First-principles data

PBE predicts that the tantalum niobium nitride Ta2NbN5 (space group Cmc2_1) (remark: doubtful: it includes the strain energy of another functional's geometry) has an energy of mixing from Ta3N5 and Nb3N5 in the Cmcm structure of -0.773 meV/atom.